orthorhombic Sc3IrGe3 (space group Pnma)
functional: r2SCAN
Ir-site V_zz: -6.00 ×10²¹ V/m²
η_Q(Ir): 0.45
Ir quadrupolar coupling magnitude: 118 MHz
highest Ir NQR frequency: 61.1 MHz

monoclinic Zr4Pd3Pt (space group Pm)
functional: r2SCAN
Pt-site V_zz: 23.0 ×10²¹ V/m²
η_Q(Pt): 0.05

triclinic MnAu2F8 (space group P-1)
functional: r2SCAN+U+rVV10
Mn-site V_zz: 1.21 ×10²¹ V/m²
η_Q(Mn): 0.33
Mn quadrupolar coupling magnitude: 9.65 MHz
Au-site V_zz: -21.9 ×10²¹ V/m²
η_Q(Au): 0.57

tetragonal Nb3Ir2Pt (space group P4/mmm)
functional: r2SCAN
Ir-site V_zz: 5.48 ×10²¹ V/m²
η_Q(Ir): 0.00
Ir quadrupolar coupling magnitude: 108 MHz
highest Ir NQR frequency: 54.1 MHz
Pt-site V_zz: -5.93 ×10²¹ V/m²
η_Q(Pt): 0.00

monoclinic CaAuScTe3 (space group P21/m)
functional: r2SCAN+rVV10
Au-site V_zz: 11.0 ×10²¹ V/m²
η_Q(Au): 0.63

CoNiPt (space group P21/m)
functional: r2SCAN
Co-site V_zz: 1.03 ×10²¹ V/m²
η_Q(Co): 0.83
highest Co NQR frequency: 2.07 MHz
η_Q(Ni): 0.21

tetragonal CaAu2Al2 (space group I4/mmm)
functional: r2SCAN
Au-site V_zz: -5.77 ×10²¹ V/m²
η_Q(Au): 0.00

orthorhombic VCrRhIr (space group Pmmm)
functional: r2SCAN
Ir-site V_zz: 10.4 ×10²¹ V/m²
η_Q(Ir): 0.15

monoclinic Ac3OsBr3 (space group P21/m)
functional: r2SCAN+rVV10
Os-site V_zz: 14.7 ×10²¹ V/m²
η_Q(Os): 0.74
Os quadrupolar coupling magnitude: 305 MHz
highest Os NQR frequency: 166 MHz

Pd3Au (space group Imm2)
functional: r2SCAN
Au-site V_zz: 1.09 ×10²¹ V/m²
η_Q(Au): 0.80
Au quadrupolar coupling magnitude: 14.4 MHz
highest Au NQR frequency: 7.90 MHz

hexagonal Y3Mg3Rh2Au (space group P-62m)
functional: r2SCAN
Au-site V_zz: 13.5 ×10²¹ V/m²
η_Q(Au): 0.00
Au quadrupolar coupling magnitude: 178 MHz
highest Au NQR frequency: 89.1 MHz

rhombohedral Li6TlIrO6 (space group R-3m)
functional: r2SCAN
Ir-site V_zz: 28.9 ×10²¹ V/m²
η_Q(Ir): 0.29
Ir quadrupolar coupling magnitude: 569 MHz
highest Ir NQR frequency: 289 MHz

orthorhombic Ta2RhPt (space group Cmmm)
functional: r2SCAN
Ta-site V_zz: 1.70 ×10²¹ V/m²
η_Q(Ta): 0.21
Ta quadrupolar coupling magnitude: 131 MHz
highest Ta NQR frequency: 27.9 MHz
η_Q(Rh): 0.33

Zr4FeIr (space group I422)
functional: r2SCAN
Ir-site V_zz: -17.9 ×10²¹ V/m²
η_Q(Ir): 0.00
Ir quadrupolar coupling magnitude: 354 MHz
highest Ir NQR frequency: 177 MHz

rhombohedral Ca2Pd3Au (space group R-3m)
functional: r2SCAN
Au-site V_zz: -30.8 ×10²¹ V/m²
η_Q(Au): 0.00
Au quadrupolar coupling magnitude: 408 MHz
highest Au NQR frequency: 204 MHz

rhombohedral Au6Zn12Sn (space group R-3m)
functional: r2SCAN
Au-site V_zz: 7.16 ×10²¹ V/m²
η_Q(Au): 0.39
Au quadrupolar coupling magnitude: 94.7 MHz
highest Au NQR frequency: 48.5 MHz

orthorhombic Pd6AuAl2 (space group Fmmm)
functional: r2SCAN
Au-site V_zz: -4.59 ×10²¹ V/m²
η_Q(Au): 0.37
Au quadrupolar coupling magnitude: 60.7 MHz
highest Au NQR frequency: 31.0 MHz

SrLaAu2 (space group P4/mmm)
functional: r2SCAN
La-site V_zz: 0.46 ×10²¹ V/m²

orthorhombic Rb2AuSbS4 (space group Pbcm)
functional: r2SCAN+rVV10
Au-site V_zz: -55.7 ×10²¹ V/m²
η_Q(Au): 0.04
Au quadrupolar coupling magnitude: 737 MHz
highest Au NQR frequency: 369 MHz

trigonal La2Pd3AuSn2 (space group P3m1)
functional: r2SCAN
Au-site V_zz: -2.27 ×10²¹ V/m²
η_Q(Au): 0.00
Au quadrupolar coupling magnitude: 30.0 MHz
highest Au NQR frequency: 15.0 MHz

tetragonal Fe5Al4Si (space group P4/mmm)
functional: r2SCAN
Si-site V_zz: -0.94 ×10²¹ V/m²

tetragonal Dy5Au2Sb (space group I4/mcm)
functional: r2SCAN
Au-site V_zz: -16.0 ×10²¹ V/m²
η_Q(Au): 0.75
Au quadrupolar coupling magnitude: 211 MHz
highest Au NQR frequency: 115 MHz

orthorhombic MgPt2Cu (space group Cmmm)
functional: r2SCAN
Pt-site V_zz: 19.0 ×10²¹ V/m²
η_Q(Pt): 0.25

Mg3Pt3In (space group R-3m)
functional: r2SCAN
Pt-site V_zz: 16.0 ×10²¹ V/m²
η_Q(Pt): 0.04